Formula, Case, Theory, Remark, Al 2p3/2 core-electron binding energy (CEBE) from the adsorbate-free substrate's vacuum level on a scale anchored to one measured line [eV]
amorphous Al2O3 with 7.2 OH per nm², "surface Al atom (bonded to 5 O, and to N of the adsorbate; 1.9 Å below the adsorbate-free surface's top heavy atom) beside intact adsorbed BuNH2, coverage 0.90 per nm²", HSE06 ΔSCF on r2SCAN+rVV10 geometries, "one small patch, and a learned potential made the glass; the surface is metastable, as it has a lower form; its calibration, in a metal, may not carry over", 79.75